{"compound": "the aqueous cleavage of the Si-N bond of Si(NH2)3-NHSi(NH2)3 (a cluster model of silicon nitride) by HF", "system": "3 further explicit waters, etchant at 1 mol/L, associative path", "method": "ωB97M-V/C-PCM//B3LYP-D4", "remark": "this method missed its lab check", "Gibbs free energy of the reactant complex relative to the separated reactants at 25 °C [kJ/mol]": -2.3, "ΔG_TS1 relative to the sum of the isolated reactants (Si–F bond making, T = 25 °C) [kJ/mol]": 25.6, "ΔG of the first intermediate (adduct) vs. separated reactants at 25 °C [kJ/mol]": -36.1, "ΔG of the second intermediate vs. separated reactants (adduct, 25 °C) [kJ/mol]": 7.8, "G(TS3, H transfer) − G(isolated reactants) at 25 °C [kJ/mol]": 23.4, "ΔG(separated reactants → adduct IM3) at 25 °C [kJ/mol]": -10.7}